rupture of the Si–F bond in Si(OH)3-F by hydrolysis in aqueous medium with HF as promoter, 3 further explicit waters, etchant at 1 mol/L, associative path / LC-ωPBE-D3(BJ)/SMD//B3LYP-D4 (remark: this method missed its lab check) / Gibbs energy of the reactant complex relative to the separated reactants (25 °C): 21.3 kJ/mol / Gibbs energy of the first transition state relative to the separated reactants (Si-O forms and 3 H transfers, 25 °C): 56.9 kJ/mol / Gibbs energy of the intermediate relative to the separated reactants (adduct, 25 °C): 50.9 kJ/mol / Gibbs energy of the second transition state relative to the separated reactants (Si-F breaks and H transfer, 25 °C): 76.3 kJ/mol / Gibbs energy of the product complex relative to the separated reactants (25 °C): 37.4 kJ/mol
Al2 O3 (R-3c), corundum-type structure, in biaxial tension in (10-10), equal strains in the plane, free along its normal / r²SCAN / lowest phonon frequency (over a small supercell's wavevectors without the translations, negative if imaginary, at 6% biaxial strain): 4.16 THz / lowest phonon frequency (over a small supercell's wavevectors without the translations, negative if imaginary, at 8% biaxial strain): 1.85 THz
polar o-ZrO2 with 6.25% of the cations replaced by Ba and 3.12% of the O sites left vacant as compensation, (001) film at +2% biaxial strain, one quasi-random Zr30Ba2O62 cell / PBEsol (remark: not checked against measurements) / calculated band gap (counting any defect levels): 3.6 eV
L12 Ni3Sn, r2SCAN structure / HSE06 + Boltzmann transport with a constant mean free path (remark: the same calculation in r2SCAN missed its lab check; the mean Hall coefficient's sign depends on the scattering that is assumed) / ordinary weak-field Hall coefficient at 295 K (negative if electron-like): 15.9 ×10⁻¹⁰ m³/C
surface reaction RhI(ads) → Rh(ads) + I(ads) on Rh(111) / optB88-vdW//rev-vdW-DF2 (remark: this method puts whole depositions too far uphill) / reaction energy (each species adsorbed separately): 0.03 eV
conversion of molecularly adsorbed H2 to 2 surface-bound H atoms on Si-terminated MoSi2(112) (tetragonal phase, preadsorbed H areal density 9.7 nm⁻²), 1.24 nm² cell / r2SCAN+rVV10//rev-vdW-DF2 (remark: not checked against measurements; the surface itself rearranges) / reaction energy (each species adsorbed separately): -0.04 eV
the gas-phase ion-pair formation e⁻ + WH2F2 → WHF2⁺ + H⁻ + e⁻ / PBE0-D3(BJ)//ωB97X-D3(BJ) (remark: not checked against measurements; a ground state's spin is unsure) / thermochemical threshold energy at 0 K: 10.52 eV
the reaction CH3C(C)O* → CH2C(C)O* + H* on Mo(321) / harmonic transition-state theory on rev-vdW-DF2 (remark: this method missed its lab check on barriers) / log10 of the forward rate constant in s⁻¹ (200 °C): 7.5 / log10 of the forward rate constant in s⁻¹ (300 °C): 8.4 / log10 of the forward rate constant in s⁻¹ (400 °C): 9.0 / log10 of the backward rate constant in s⁻¹ (300 °C, per site at unit coverages): 6.4
Cu (Fm-3m), C interstitial at the (111) CTB / PBEsol on r2SCAN geometries (remark: not checked against measurements) / segregation energy (on the lowest site in the fault, negative if bound): -0.103 eV
NH3(ads) → NH2(ads) + H(ads) on CoSi(100) with mixed Co/Si termination / harmonic transition-state theory on optB88-vdW//rev-vdW-DF2 (remark: the same calculation in rev-vdW-DF2 missed its lab check on barriers) / log10 of the forward rate constant in s⁻¹ (200 °C): 0.9 / log10 of the forward rate constant in s⁻¹ (300 °C): 2.9 / log10 of the forward rate constant in s⁻¹ (400 °C): 4.3 / log10 of the backward rate constant in s⁻¹ (300 °C, per site at unit coverages): 3.0 / log10 of the reaction probability per collision from the gas (300 °C): -3.1
atomic Cl adsorbed on Al/Ni-terminated NiAl(110) precovered with 8.5 Cl per nm², 0.94 nm² cell / rev-vdW-DF2 / shortest bond from adsorbate Cl to surface Ni: 2.29 Å / shortest bond from adsorbate Cl to surface Al: 2.38 Å
polar o-HfO2 with 3.12% of the cations replaced by Sr and 1.56% of the O sites left vacant as compensation, (111) film at +1% biaxial strain, one quasi-random Hf31SrO63 cell / r2SCAN+rVV10 / mean Born effective charge of Sr: 2.64 e / mean Born effective charge of Hf: 5.17 e / mean Born effective charge of O: -2.59 e
amorphous form of InGaZnO4, O atom (bonded to 2 In and 2 Zn; 2.81 Å from the defect) at an O vacancy holding one H (charge -1; as H on metal; the missing O was bonded to 3 In and 1 Ga; nearest metals Ga at 1.5 Å, Zn at 1.9 Å, Ga at 2.2 Å, Zn at 3.2 Å and Ga at 3.3 Å) / LAK on r2SCAN geometries (remark: such values missed their lab check; a learned potential made the glass; metals trap two of the electrons, and in HSE06 such forms are almost never as stable as charge +1) / quadrupole coupling C_Q of ¹⁷O: 3.65 MHz
rutile TiO2, stress-free, space group P42/mnm, the ideal rutile cell's axes a ≤ b, single domain at 0 K and fixed strain / r2SCAN+rVV10 with its own Born charges and ε∞ (remark: this method missed its lab check; functionals disagree over twofold along one direction; undoped rutile TiO2 comes out much too soft) / static permittivity along a: 258 / static permittivity along b: 258 / static permittivity along c: 414
N dangling bond bonded to two Si, close to the interface of Si3N4 on polar Al0.25Ga0.75N faces, 5.2 Å into the amorphous Si3N4 from interface 1, the metal face, (0001), of Al0.25Ga0.75N against Si3N4, total charge +1, reaction: N-H + H on an anion → bare N + H2 / r²SCAN (remark: one path at one site in one model; the bonds that change differ from those named; a lower spin state wasn't relaxed; not checked against measurements) / forward barrier: 5.00 eV / reverse barrier: 1.31 eV
Ta(HBr)NBr4* on the N-terminated ε-TaN(10-11) surface / rev-vdW-DF2 / net Bader charge on the adsorbate: -1.33 e / work function change on adsorption (one adsorbate per 1.12 nm²): -0.01 eV / highest harmonic wavenumber of the adsorbate: 2338 cm-1
gaseous MnBr(CO)⁺, sextet, cation of: bromo(carbonyl)manganese / ωB97X-D3(BJ) / zero-point energy: 0.221 eV / lowest harmonic wavenumber: 35 cm-1 / highest harmonic wavenumber: 2366 cm-1
orthorhombic LaYO3 (Pnma) / r2SCAN+rVV10 with PBEsol's Born charges and ε∞ / static dielectric constant (at 0 K): 38
rearranged hydroxylated hexagonal La2O3(0001) surface with OH groups, after substitution of Cl for 5.0 OH per nm², reaction OH(surface) + 1/2 Cl2(g) → Cl(surface) + 1/2 O2(g) + 1/2 H2(g), 1.20 nm² cell / r2SCAN+rVV10 (remark: not checked against measurements; a rebuilt layer, which a real surface needn't reach) / mean reaction energy (from zero up to this coverage): 0.56 eV
otherwise H-terminated Si(110), band of the Si-H stretch of SiH bonded to three Si (one mode per cell) at the reacting site after the step SiH3* → SiH* + H2(g) (at two bonded surface atoms (Ge-SiH3 and Ge-H)), 1.3 nm² cell / rev-vdW-DF2 (remark: not checked against measurements; the product may have lower forms) / infrared intensity (per cell, field normal to the surface): 4.9 km/mol
B3-type AlN with cation-site occupancies of 4.17% Mg and 2.08% Ta, stress-free, one quasi-random Al45Mg2TaN48 cell / HSE06 on r2SCAN+rVV10 geometries (remark: not checked against measurements) / highest filled level relative to the wurtzite phase's (aligned at the anions): 0.61 eV / lowest empty level relative to the wurtzite phase's (aligned at the anions): -0.47 eV
orthorhombic Ta3N5, substitutional Zn on the Ta site (ZnTa), on the 8f site with 6 N neighbours at a mean 2.09 Å / DD-RSH-CAM / zero phonon line (hole capture at charge 0): 1.23 eV / relaxation energy (hole capture at charge 0): 0.89 eV / mean phonon energy (hole capture at charge 0): 98 meV / classical barrier to nonradiative capture (hole capture at charge 0): 0.03 eV
the reaction Al(CH3CH(CH2)CH3)2Br* → Al(CH3CH(CH2)CH3)2* + Br* on Al-terminated γ-TiAl(110) / rev-vdW-DF2 (remark: this method puts whole depositions too far uphill) / reaction energy (each species adsorbed separately): 0.06 eV
a free-standing (100) film of 6 cation layers cut from monoclinic (P21/c) ZrO2, with 2 × (O added as a peroxide) on each face per 28 Å² cell / HSE06 on r2SCAN+rVV10 geometries (remark: this method missed its lab check; the k-mesh can miss a band edge) / ionisation energy (from the bulk band edge, mean of both faces): 10.00 eV